Sn in place of one Ni atom 1.7 Å below the ferromagnetic Ni(100) surface by BEEF-vdW on rescaled rev-vdW-DF2 geometries (remark: the same calculation in rev-vdW-DF2 missed its lab check on pure metals) => substitution energy (Sn taken from solid α-Sn, Ni returned to ferromagnetic solid Ni) -0.03 eV, segregation energy (from the like site 5.2 Å deep, negative if this site is favored) 0.08 eV